Simulation summary

Ge4Si3C [R3m], Ga substituting for Si (site 1 of 3), 1 in 12 by vdW-DF-cx -> density of states within about 0.4 eV of the Fermi level 0.119 states/eV per atom
Al4As3Sb [Amm2] by SCAN -> volume 24.4 Å³ per atom
Hf₂GeSiO₈ [I4̄], Zr replacing Hf (Zr_Hf) (site 2 of 2), 1 of 4 replaced by PBEsol -> calculated widest gap near the Fermi level 4.208 eV, calculated gap between filled and empty levels 4.208 eV
AlYO3 [P3m1], N substituting for O (next to 1 Al), 16.7% N by PBE+D2 -> net spin moment of the cell 1 μB, largest spin moment on one atom 0.419 μB
Hf2ZrTaSe8 [P2/m] by PBE+D3(BJ) -> lattice constant a 6.319 Å, lattice constant b 3.640 Å, lattice constant c 12.13 Å
GeSb₂Se₂Te₂ [R3m] by rVV10 -> elastic constant C33 44.61 GPa, elastic constant C44 25.90 GPa, Poisson's ratio (Hill average) 0.259
ZnTa₂O₆ [C2] by GLLB-SC -> calculated band gap 6.21 eV [observed: ZnTa2O6 (Pbcn): band gap 4.36 eV]
half-Heusler TiNiGe [F-43m] by MACE-MPA-0+D3(BJ) (machine-learned potential) -> volume 14.6 Å³ per atom
CdZn₄SSe₄ [Cm], Ga replacing Zn (Ga_Zn) (site 1 of 4), 1 of 12 replaced by PBEsol -> substitution energy 1.09 eV
Ge₃N₄ [I4̄3d], Al replacing Ge (Al_Ge), 1 of 12 replaced by PBEsol -> net spin moment of the cell 1 μB, largest spin moment on one atom 0.062 μB
Ge7Si3 [Imm2] by GFN1-xTB (tight binding) -> shear modulus (Hill average) 37.38 GPa, Young's modulus (Hill average) 95.89 GPa, Poisson's ratio (Hill average) 0.283, Vickers hardness (empirical estimate) 5.644 GPa, longitudinal speed of sound in a polycrystal 5.437 km/s, transverse speed of sound in a polycrystal 2.993 km/s
(001) PdNi₂ surface [C2/c], film thickness 4.2 Å by PET-OMat-S (machine-learned potential) -> surface energy 1.62 J/m²
(0001) beta-Si₃N₄ surface, film thickness 4.4 Å by PBEsol+D3 (remark: doubtful: it includes the strain energy of another functional's geometry) -> surface energy 3.33 J/m² [observed: Si3N4 (phase not stated): mean surface energy 1.8 J/m² (clean powder surface)]
WTe₂, In replacing W (In_W) in a sheet, 25% In substitution by PBE -> work function 4.45 eV
Bi2Sb2SeS3Te2 [Pm], sheet, 2 layers by PBE+D3(BJ) -> calculated band gap 0.75 eV
GaAl₅N₆ [Cm], O replacing N (O_N) (site 2 of 6), 1 of 18 replaced by r²SCAN+D3(BJ)-ATM (remark: doubtful: it includes the strain energy of another functional's geometry) -> substitution energy 0.05 eV
InScZnO₄ [R3m], neutral Zn vacancy (V_Zn), 28 atoms per supercell by r2SCAN (remark: doubtful) -> net spin moment of the cell 2 μB
(100) YScInN₃ surface [Imm2], film thickness 5.0 Å by PBE -> surface energy 2.21 J/m²
FePd₂Ni₄ [C2/m] by r2SCAN -> density of states within about 0.2 eV of the Fermi level 1.024 states/eV per atom, spin polarisation near the Fermi level -73.74 %, largest spin moment on one atom 3.184 μB
(001) Sr₂CuO₄ surface [I4/mmm], film thickness 12.1 Å by r2SCAN (remark: doubtful: it includes the strain energy of another functional's geometry) -> surface energy 0.57 J/m²
(100) GaAl₄P₅ surface [I4̄], film thickness 17.3 Å by MS2 -> calculated band gap 1.15 eV
β-GaS [P63/mmc], sheet, 2 layers by GLLB-SC -> calculated smallest direct gap 3.569 eV [observed: bulk GaS (hexagonal layered, P63/mmc): smallest direct gap 3.1 eV]
2H-SiC, In replacing Si (In_Si), 1 of 18 replaced by PBEsol (remark: doubtful) -> net spin moment of the cell 0.170 μB, largest spin moment on one atom 0.016 μB
SnGe₄Si₇ [P1], neutral Sn on the Si site (Sn_Si) (site 1 of 7), vs. pure elements, 24 atoms/cell by PBEsol (remark: doubtful: it includes the strain energy of another functional's geometry) -> formation energy 0.45 eV